Calculated properties

formula  space group  case  theory  remark  result
Ga3Al3P5As  P3m1  +1% biaxial strain in the (0001) plane  DFT-PBEsol  -  direction-averaged hole mass mh (harmonic mean) 0.330 m_0; strain energy 2.272 meV/atom; average of the two in-plane principal stresses (tension taken as positive) 1.829 GPa
MoSSe  P-6m2  -  DFT-r2SCAN  doubtful: it includes the strain energy of another functional's geometry  enthalpy of formation -0.84 eV/atom